Calculated properties

With BEEF-vdW, we obtain for tetragonal BaCuAg$_2$In (I4mm) (+1.5% uniaxial strain along [001]) an average DOS within approximately ±0.2 eV of the Fermi level of 0.516 states/eV per atom.
With SevenNet-0 (machine-learned potential), we obtain for cubic ZrRuCo$_4$ (F$\bar{4}$3m) a polycrystalline P-wave velocity of 5.230 km s⁻¹, a shear sound speed (polycrystalline) of 2.397 km s⁻¹ and a θ$_D$^el of 344.0 K.